Computed values

| Compound | Space group | Method | Remark | Energy relative to the composition-weighted average of Hf4GaGeB2 and Hf4AlGeB2 in their P-6m2 forms [meV/atom] |
|---|---|---|---|---|
| Hf8AlGaGe2B4 | #44 | PET-OMat-S (machine-learned potential) | doubtful: the cells may differ in a second way, such as a distortion that only some of them made, so their differences needn't come from the stated change | 0.491 |